Calculated properties

formula	system	method	remark	log10(k_rev/s⁻¹) at 300 °C, per site at unit coverages
bond-breaking step Si2H6* → SiH3SiH2* + H* on silicon-precovered ruthenium (10-15), 5.9 Si nm⁻²	in-plane cell area 1.35 nm²	harmonic transition-state theory on rev-vdW-DF2	this method missed its lab check on clean surfaces' barriers; an adsorbate has partly split	3.9